Calculated properties

ωB97M-V//r2SCAN+rVV10 predicts that the reaction O-[C3H9Si]* + LaCp3 → O-La(C5H5)2* + [C3H9Si]C5H5 (LaCp3 = tris(cyclopentadienyl)lanthanum) at a full inhibitor layer of (dimethylamino)trimethylsilane (bound by SiMe3(NMe2) + H* → SiC3H9* + C2H7N; 2.5 per nm²), less one molecule per cell, on amorphous HfO2 with 6.7 OH per nm² (1.19 nm² cell) (remark: not checked against measurements; one patch of a glass that a learned potential made) has a reaction energy with the products still adsorbed, referenced to the separated reactants of -0.42 eV and an overall energy change of reaction from isolated reactants to isolated products of 0.17 eV.